* C5H6O2 (space group P2_1/c, no. 14), under an applied pressure of 4.5 GPa: PET-OMAD-S+D3(BJ) (machine-learned potential) lowest zone-center optical phonon frequency (negative if imaginary) 64.31 cm⁻¹
* Ba2Cu4Sn3Bi (space group P-4m2, no. 115): r²SCAN density ρ 7.537 g/cm^3, mean nearest-neighbour (NN) spacing 2.866 Å, unit cell dimension a 4.707 Å, c lattice constant 10.88 Å, mean distance between the Cu site and its first-shell neighbors 2.724 Å